transition-state theory on r2SCAN+rVV10 gives W(CO)6 adsorbed on amorphous SiO2 surface bearing 4.1 OH groups per nm² (1.45 nm² supercell) (remark: not checked against measurements; one patch of a glass that a learned potential made; the slab has a lower form) an Ea(molecular desorption, 250 °C) in the Arrhenius rate law of 0.66 eV, a log10(ν_des / s⁻¹) for desorption of the intact molecule at 250 °C of 17.7, a base-10 logarithm of the rate constant for desorption of the intact molecule in s⁻¹ at 150 °C of 9.9, a base-10 logarithm of the rate constant for desorption of the intact molecule in s⁻¹ at 250 °C of 11.4, a base-10 logarithm of the rate constant for desorption of the intact molecule in s⁻¹ at 350 °C of 12.4 and a base-10 logarithm of the rate constant for desorption of the intact molecule in s⁻¹ at 450 °C of 13.1.
r2SCAN+rVV10 predicts that a surface Zn atom (bonded to 3 O, and to N of the adsorbate; 1.6 Å below the adsorbate-free surface's top heavy atom) beside intact adsorbed pyridine on clean amorphous InGaZnO4 surface (adsorbed at a surface density of 0.86 × 10¹⁴ per cm²) (remark: one small patch, and a learned potential made the glass) has a distance from Zn to its nearest bonded O neighbour of 1.92 angstrom, a longest Zn-O bond distance of 2.06 angstrom and a r(Zn_surf–N_ads) of 2.02 angstrom.
r2SCAN on HSE06 geometries predicts that Ru on Hf's site in monoclinic HfO2 [P21/c] (charge -1, spin 1/2, about C1 symmetry, nucleus: Hf with 7 O at 2.04 to 2.25 Å, 3.32 Å from the atom with the most spin) (remark: hardly checked against measurements for such a metal; the isotropic part lacks core polarization) has a ¹⁷⁷Hf isotropic hyperfine parameter a_iso of 11.3 MHz and an axial part (A∥ − A_iso)/2 of the ¹⁷⁷Hf hyperfine tensor of 0.59 MHz.
PBE0-D3(BJ)//ωB97X-D3(BJ) predicts that the gas-phase dissociative ionization e⁻ + ReO3Br → ReO2Br⁺ + O + 2 e⁻ (remark: not checked against measurements) has a thermochemical threshold at 0 K of 15.47 eV.
RPBE on rescaled rev-vdW-DF2 geometries predicts that the Pt_Ru defect 4.6 Å below the Ru(10-10) surface (remark: the same calculation in rev-vdW-DF2 missed its lab check on pure metals) has a reaction energy ΔE for host + Pt(s) → Pt-substituted host + Ru(s) of -0.07 eV.
HSE06-D3(BJ)//r2SCAN+rVV10 predicts that the etch step (*Si)2(*SiH)SiCl + H2O(g) → (*Si)2SiCl(OH) + *SiH2 (H2O breaking the Si-Si dimer bond) on (2×1) Si(100) with one hydrogen atom chemisorbed on each atom of the surface dimers (1.18 nm² surface cell) (remark: r2SCAN+rVV10 missed its lab check on barriers) has an Ea (from the adsorbed state) of 1.34 eV, an E(TS) − E(separated reactants) of 1.12 eV, a backward activation energy Ea,b of 1.88 eV and a ΔE‡_overall (maximum of Ej − Ei with state j after state i) of 1.34 eV.
r2SCAN+rVV10//rev-vdW-DF2 gives BH2F* → BHF* + H* on Mo(321) (remark: the same calculation in rev-vdW-DF2 missed its lab check) an energy barrier for the surface reaction from the adsorbed initial state of 0.01 eV and an ETS relative to the gas-phase reactant of -2.22 eV.
ωB97M-V/SMD//B3LYP-D4 gives the first transition state in the aqueous oxidation of the Si-Si bond of Si(SiH3)2(OH)-SiH3 (a cluster model of silicon) by H2SO5 (3 further explicit waters, etchant at 1 mol/L, its parts already together, multistep oxidation; at this point: Si-O forms and H transfer) a Si–Si(leaving group) Wiberg bond index of 0.94, an IAO partial charge of the central Si of 0.56 e, a charge of the departing Si atom in the intrinsic atomic orbital basis of 0.37 e and a Wiberg index of the developing Si···O bond of 0.25.
r2SCAN+rVV10//rev-vdW-DF2 predicts that the reaction Al(CH3)2Cl* + TiI4* → Al(CH3)2ClI* + TiI3* on Al-terminated Al3Ti(110) (remark: this method puts whole depositions too far uphill; an adsorbate has partly split; may include the slab's own magnetism) has an energy change of the surface reaction, each species adsorbed on its own of -0.01 eV.
transition-state theory with Eckart tunneling on ωB97M-V//ωB97X-D3(BJ) predicts that the gas-phase oxidative addition WCp2 + CH4 → WH(CH3)Cp2 (remark: this method missed its lab check on rates; needs a change of spin, so may be far slower; may be far slower at low pressure; a path in another spin may be far faster; strong spin-orbit coupling is left out) has a log_10(reactive collisions/total collisions) at 100 °C for the triplet path in the high-P limit of -27.6, a log_10(reactive collisions/total collisions) at 200 °C for the triplet path in the high-P limit of -22.5, a log_10(reactive collisions/total collisions) at 300 °C for the triplet path in the high-P limit of -19.1 and a log_10(reactive collisions/total collisions) at 400 °C for the triplet path in the high-P limit of -16.7.
LDA on r2SCAN+rVV10 geometries gives a w-AlN(0001) capacitor (Al(110) electrodes, shorted, V = 0) (monodomain ferroelectric 8 cation layers thick, fcc Al constrained to its in-plane lattice, abrupt interfaces) (remark: the same calculation in HSE06 missed its lab check) a Schottky barrier for electrons ΦBn (P away from the contact) of 2.05 eV, a Schottky barrier for electrons ΦBn (P toward the contact) of 2.09 eV, a Schottky barrier for holes ΦBp (P away from the contact) of 2.27 eV and a hole SBH at the interface on the head side of the polarization vector of 2.23 eV.
DFT (LDA) predicts that wurtzite ZnO alloyed with Mg at 33.3% of the cation sites (zero stress, one Zn32Mg16O48 SQS supercell, coherent switching path through the planar layered-hexagonal structure) (remark: not checked against measurements) has a polarization reversal barrier of 56.4 meV per formula unit and a total energy change on polarization reversal with the dopant configuration frozen of -0.1 meV per formula unit.
r2SCAN ΔSCF on r2SCAN+rVV10 geometries predicts that a C atom (bonded to 4 F) of intact adsorbed CF4 on clean (0001)-oriented α-Al2O3 surface (adsorbed at a surface density of 0.73 × 10¹⁴ per cm²) (remark: not checked against measurements; less sure, as electrons probably drifted into a level that the hole pulls down) has a ΔBE(C 1s) vs. gas-phase CF4 (reference C bonded to 4 F) of -0.20 eV and a final-state relaxation contribution to the C 1s chemical shift from carbon bonded to 4 fluorine atoms in the free CF4 molecule of -1.28 eV.
HSE06-D3(BJ)//r2SCAN+rVV10 predicts that the reaction AsH3(g) → AsH2* + H* (dissociative adsorption; AsH2 goes to the Si atom and H to the Sb atom) at the two atoms of one dimer (bare Si and bare Sb) on clean silicon (001) surface with a 2×1 reconstruction (2.36 nm² surface cell) (remark: not checked against measurements; its electronic state is in doubt) has an energy of the product relative to the separated reactants of -0.89 eV and a product energy referenced to the separated reactants, at the energetically preferred site found of -1.12 eV.